With r2SCAN + spin-orbit coupling, we obtain for CsMg2Hg2As3 in P-4m2 a Δ_SO of 0.21 eV, a valence-band spin-splitting energy of 10 meV, a linear-in-k valence-band spin-splitting parameter of 0.54 eV Å, a conduction band spin-splitting energy of 0.00 meV and a spin-splitting parameter α of the conduction band of 0.22 eV Å.
Calculations on ZnIn2SeS3 in P1 with r2SCAN + spin-orbit coupling yield a Δ_SO of 0.15 eV, a valence-band spin-splitting energy of 5 meV, a linear-in-k valence-band spin-splitting parameter of 0.18 eV Å, a conduction band spin-splitting energy of 0.00 meV and a spin-splitting parameter α of the conduction band of 0.14 eV Å.
Calculations on rock-salt BaTe in Fm-3m with r2SCAN + spin-orbit coupling yield a Δ_SO of 0.83 eV, a valence-band spin-splitting energy of 0.00 meV, a linear-in-k valence-band spin-splitting parameter of 0.00 eV Å, a conduction band spin-splitting energy of 0.00 meV and a spin-splitting parameter α of the conduction band of 0.00 eV Å.
With r2SCAN + spin-orbit coupling, we obtain for B1 calcium polonide a Δ_SO of 2.73 eV, a valence-band spin-splitting energy of 0.00 meV, a linear-in-k valence-band spin-splitting parameter of 0.00 eV Å, a conduction band spin-splitting energy of 0.00 meV and a spin-splitting parameter α of the conduction band of 0.00 eV Å.
Calculations on Ca7SCl12 in R-3 with r2SCAN + spin-orbit coupling yield a Δ_SO of 0.070 eV, a valence-band spin-splitting energy of 0.00 meV, a linear-in-k valence-band spin-splitting parameter of 0.00 eV Å, a conduction band spin-splitting energy of 0.00 meV and a spin-splitting parameter α of the conduction band of 0.00 eV Å.
Calculations on half-Heusler ZrIrAs with r2SCAN + spin-orbit coupling yield a Δ_SO of 0.66 eV, a valence-band spin-splitting energy of 0.00 meV and a conduction band spin-splitting energy of 0.00 meV.
With r2SCAN + spin-orbit coupling, we obtain for Rb2LiScCl6 in Fm-3m a Δ_SO of 0.066 eV, a valence-band spin-splitting energy of 0.00 meV, a linear-in-k valence-band spin-splitting parameter of 0.00 eV Å, a conduction-band spin-orbit splitting Δ_SO of 0.020 eV and a conduction band spin-splitting energy of 0.00 meV.
Calculations on Cs2KGaCl6 in Fm-3m with r2SCAN + spin-orbit coupling yield a Δ_SO of 0.066 eV, a valence-band spin-splitting energy of 0.00 meV, a linear-in-k valence-band spin-splitting parameter of 0.00 eV Å, a conduction band spin-splitting energy of 0.00 meV and a spin-splitting parameter α of the conduction band of 0.00 eV Å.
Calculations on Zn3SeS2 in Cc with r2SCAN + spin-orbit coupling yield a Δ_SO of 0.18 eV, a valence-band spin-splitting energy of 0.00 meV and a conduction band spin-splitting energy of 0.00 meV.
With r2SCAN + spin-orbit coupling, we obtain for Na2SrZnSb2 in Pmc21 a Δ_SO of 0.59 eV, a valence-band spin-splitting energy of 0.00 meV, a linear-in-k valence-band spin-splitting parameter of 0.08 eV Å, a conduction band spin-splitting energy of 0.00 meV and a spin-splitting parameter α of the conduction band of 0.29 eV Å.
With r2SCAN + spin-orbit coupling, we obtain for Cd2ZnSe3 in Imm2 a Δ_SO of 0.36 eV, a valence-band spin-splitting energy of 0.00 meV and a conduction band spin-splitting energy of 0.00 meV.
Calculations on Ag2CrO4 (disilver chromate) in Fd-3m with r2SCAN + spin-orbit coupling yield a Δ_SO of 0.078 eV, a valence-band spin-splitting energy of 0.00 meV, a linear-in-k valence-band spin-splitting parameter of 0.00 eV Å, a conduction band spin-splitting energy of 0.00 meV and a spin-splitting parameter α of the conduction band of 0.00 eV Å.
Calculations on cubic sodium monosulfide with r2SCAN + spin-orbit coupling yield a Δ_SO of 0.074 eV, a valence-band spin-splitting energy of 0.00 meV, a linear-in-k valence-band spin-splitting parameter of 0.00 eV Å, a conduction band spin-splitting energy of 0.00 meV and a spin-splitting parameter α of the conduction band of 0.00 eV Å.
With r2SCAN + spin-orbit coupling, we obtain for CaLuCuSe3 in Cmcm a Δ_SO of 0.21 eV, a valence-band spin-splitting energy of 0.00 meV, a linear-in-k valence-band spin-splitting parameter of 0.00 eV Å, a conduction band spin-splitting energy of 0.00 meV and a spin-splitting parameter α of the conduction band of 0.00 eV Å.
Calculations on Cu2CdSiSe4 in I-42m with r2SCAN + spin-orbit coupling yield a Δ_SO of 0.11 eV, a valence-band spin-splitting energy of 0.00 meV, a conduction band spin-splitting energy of 0.00 meV and a spin-splitting parameter α of the conduction band of 0.10 eV Å.
With r2SCAN + spin-orbit coupling, we obtain for RbAg3Ca4F12 in Im-3 a Δ_SO of 0.037 eV, a valence-band spin-splitting energy of 0.00 meV, a linear-in-k valence-band spin-splitting parameter of 0.00 eV Å, a conduction band spin-splitting energy of 0.00 meV and a spin-splitting parameter α of the conduction band of 0.00 eV Å.